Calculated properties

compound	case	theory	remark	quadrupole coupling eQVzz/h of ⁵⁵Mn [MHz]
wurtzite GaN	(Mg_Ga + Mn_Ga) complex, charge 0, spin 3/2, about Cs symmetry, nucleus: Mn with 4 N at 1.81 to 1.94 Å, part of the defect and with the most spin	r2SCAN on HSE06 geometries	not checked against measurements	66.1